Compound  System  Method  Distance from the Br atom to its nearest neighbour, Y (charge +1) [Å]  Displacement of the Br atom from the lattice site (charge +1) [Å]  Distance from the Br atom to its nearest neighbour, Y (charge 0) [Å]  Displacement of the Br atom from the lattice site (charge 0) [Å]  Distance from the Br atom to its nearest neighbour, Y (charge -1) [Å]  Displacement of the Br atom from the lattice site (charge -1) [Å]
rhombohedral YOF  O-site Br  DD-RSH-CAM  2.61  0.45  2.64  0.46  2.64  0.48